Calculated properties

Task: estimate the r²SCAN result for TiFeAgS4 (Imma).
Answer: ΔHf -0.8 eV/atom

In experiments on AgSbS2 (phase not stated), the formation enthalpy is -103 kJ/mol (298 K, EMF).
Q: What does r2SCAN+rVV10 give for AgSbS2 (Fdd2)?
A: The ΔHf is -0.2 eV/atom.